Au2 Ir1 Zn8 (Immm) / r2SCAN / ħω_p 5.49 eV / rms Fermi velocity ⟨v_F²⟩^(1/2) 8.23 ×10⁵ m/s / ρ0 × λ 14.3 ×10⁻¹⁶ Ω m² / lowest plasma frequency ωp 4.07 eV / ħω_p (max) 6.31 eV / ρλ product along the best axis 11.3 ×10⁻¹⁶ Ω m²
TlZn4Sb3O12 (R3) / r2SCAN / CBM effective mass 0.78 m_e